Computed values

Crystal  Symmetry  Functional  Density ρ [g/cm³]  E_compound − E_competing phases [meV/atom]  Energy of cohesion [eV per atom]  D(EF) [per eV per atom]
NiZn2Al  Pm  r²SCAN  6.79  48  3.11  0.34